First-principles data

When a free-standing (100) film of 5 cation layers cut from body-centred tetragonal (P42/mnm) AlN (5.3 x 5.3 x 3.1 Å reference cell for hkl, uncovered surfaces) is calculated with one-shot HSE06 on r2SCAN+rVV10 orbitals and geometries (remark: not checked against measurements), the surface energy (mean of both faces) is 1.67 J/m^2, the E − E_bulk(wurtzite, P63mc) is 406.7 meV per cation and the energy of the crystal that it was cut from relative to the bulk wurtzite (P63mc) phase is 66.6 meV per cation.

We ran PBEsol on r2SCAN+rVV10 geometries on a wurtzite ZnO (101̄0) slab model (space group P63mc, 6 cation layers, no substrate) (2×1 cell, with 1 × (O replaced by 2 Cl) on each face per 34 Å² cell) (remark: not checked against measurements) and found that its surface energy (mean of both faces, relative to the crystal and free HCl and H2O at 0 K) is -0.01 J/m^2, its energy relative to the bulk wurtzite (P63mc) phase and free HCl and H2O at 0 K is -1.2 meV per cation, its E_sub per substitution of 2 Cl for one O on the pristine slab, using HCl and producing H₂O (negative when energetically favoured) is -2.111 eV and its absolute electrostatic potential energy difference between the vacuum regions on either side of the slab is 0.01 eV.

We ran LDA on r2SCAN+rVV10 geometries on a free-standing Hf₀.₅Zr₀.₅O₂ slab (parent phase: antipolar orthorhombic Pbca, orientation: (211), cation layers: 4) (Miller indices referred to a 10.0 × 5.2 × 5.1 Å cell, alternating Hf and Zr planes, clean surface) (remark: not checked against measurements) and found that its surface energy (mean of both faces) is 1.49 J/m^2, its relative energy ΔE referenced to monoclinic P21/c bulk is 551.5 meV per cation, its parent bulk phase energy with the monoclinic (P21/c) bulk set to zero is 26.8 meV per cation and its absolute electrostatic potential energy difference between the vacuum regions on either side of the slab is 0.02 eV.

When a free-standing (111) film of 8 cation layers cut from polar orthorhombic (Pca21) ZrO2 (polar axis c, with 1 × (OH⁻ added on the positive face and H⁺ added on the negative face) per 46 Å² cell) is calculated with r2SCAN on r2SCAN+rVV10 geometries (remark: not checked against measurements), the surface energy (mean of both faces, relative to the crystal and free H2O at 0 K) is 0.96 J/m^2, the formation energy relative to monoclinic P21/c bulk and gas-phase H₂O at 0 K is 221.9 meV per cation, the parent bulk phase energy with the monoclinic (P21/c) bulk set to zero is 50.0 meV per cation and the ΔE per surface charge pair added by H₂O uptake, vs. the bare slab (negative if favorable) is -2.676 eV.

We ran optB88-vdW//rev-vdW-DF2 on the (100) AlRu surface (Pm3̄m) (outer planes as cut: Ru/Al/Ru/Al at depths of 0.0/1.5/3.0/4.5 Å) (remark: not checked against measurements) and found that its surface energy (at mid-range chemical potentials) is 3.78 J/m^2.

We ran optB88-vdW//rev-vdW-DF2 on the (101̄0) Pd₂Si surface (P6̄2m) (outer planes as cut: Pd/Pd/Si/Pd at depths of 0.0/1.2/1.5/1.9 Å) (remark: not checked against measurements) and found that its surface energy (at mid-range chemical potentials) is 1.81 J/m^2.

We ran one-shot HSE06 on r2SCAN+rVV10 orbitals and geometries on an isolated TiO₂(100) slab of 6 cation planes built from the α-PbO₂-like Pbcn phase (4.5 x 5.5 x 4.9 Å reference cell for hkl, uncovered surfaces) (remark: not checked against measurements) and found that its surface energy (mean of both faces) is 1.28 J/m^2.

We ran HSE06 on r2SCAN+rVV10 geometries on an m-HfO₂ (001) slab in vacuum (P21/c, 6 cation layers) (pristine surface) (remark: not checked against measurements) and found that its surface energy (mean of both faces) is 1.61 J/m^2, its relative energy ΔE referenced to monoclinic P21/c bulk is 442.1 meV per cation and its absolute electrostatic potential energy difference between the vacuum regions on either side of the slab is 0.00 eV.

When c-CeO₂(100) (fluorite, Fm-3m, free-standing slab, 3 cation layers) (pristine surface) is calculated with LDA on r2SCAN+rVV10 geometries (remark: not checked against measurements), the surface energy (mean of both faces) is 1.84 J/m^2, the energy relative to the bulk cubic (fluorite, Fm-3m) phase is 1125.7 meV per cation and the absolute electrostatic potential energy difference between the vacuum regions on either side of the slab is 0.00 eV.

When the (001) surface of CuAl2 (I4/mcm) (outer planes as cut: Al4/Cu2/Al4/Cu2 at depths of 0.0/1.2/2.4/3.7 Å, axes: 6.0 × 6.0 × 4.9 Å) is calculated with optB88-vdW//rev-vdW-DF2 (remark: not checked against measurements), the surface energy (at mid-range chemical potentials) is 0.94 J/m^2.

When the (101) WSi₂ surface (I4/mmm) (outer planes as cut: W/Si/Si/W at depths of 0.0/1.0/2.0/3.0 Å, axes: 3.2 × 3.2 × 7.9 Å) is calculated with rev-vdW-DF2 (remark: not checked against measurements), the surface energy (at mid-range chemical potentials) is 4.16 J/m^2, the surface energy (Si-poor limit) is 3.90 J/m^2 and the surface energy (Si-rich limit) is 4.42 J/m^2.

When a free-standing (11-20) film of 6 cation layers cut from α (corundum, R-3c) Al2O3 (indexed on a 4.8 × 4.8 × 13.0 Å cell, bare) is calculated with one-shot HSE06 on r2SCAN+rVV10 orbitals and geometries (remark: not checked against measurements), the surface energy (mean of both faces) is 2.13 J/m^2 and the energy relative to the bulk α (corundum, R-3c) phase is 393.2 meV per cation.

We ran optB88-vdW//rev-vdW-DF2 on the (102) Ni₂Si surface (Pnma) (outer planes as cut: Si/Ni/Ni/Ni2 at depths of 0.0/0.2/0.7/1.1 Å, axes: 5.0 × 3.7 × 7.0 Å) (remark: not checked against measurements) and found that its surface energy (at mid-range chemical potentials) is 2.38 J/m^2.

We ran optB88-vdW//rev-vdW-DF2 on the (001) RhSi surface (Pnma) (outer planes as cut: Rh/Rh/Si/Si at depths of 0.0/0.6/1.5/2.3 Å, axes: 5.6 × 3.1 × 6.4 Å) (remark: not checked against measurements) and found that its surface energy (at mid-range chemical potentials) is 2.73 J/m^2.

When the (501) Ir surface (Fm3̄m) (stepped surface with (100) terraces, unreconstructed) is calculated with r2SCAN+rVV10 on rescaled PBEsol geometries (remark: not checked against measurements), the surface energy is 3.67 J/m^2.

When the (3 3 -2) surface of Mo (Im-3m) (unreconstructed, vicinal to (110)) is calculated with r2SCAN+rVV10 on rescaled PBEsol geometries (remark: not checked against measurements), the surface energy is 3.59 J/m^2.

We ran r2SCAN+rVV10//rev-vdW-DF2 on the (111) HfSi surface (Pnma) (outer planes as cut: Hf/Si/Hf/Si at depths of 0.0/0.3/0.4/1.1 Å, axes: 6.9 × 3.8 × 5.2 Å) (remark: not checked against measurements) and found that its surface energy is 2.61 J/m^2.

We ran GGA-PBEsol on the (100) Al surface (Fm3̄m) (unreconstructed surface) (remark: not checked against measurements) and found that its surface energy is 1.10 J/m^2. Experimentally, Al (fcc, Fm-3m) has a mean surface energy of 1.1 J/m².

When the (011) NiSi surface (Pnma) (outer planes as cut: Ni2/Si2/Si2/Ni2 at depths of 0.0/0.8/1.7/2.5 Å, axes: 5.2 × 3.4 × 5.6 Å) is calculated with r2SCAN+rVV10//rev-vdW-DF2 (remark: not checked against measurements), the surface energy is 2.89 J/m^2.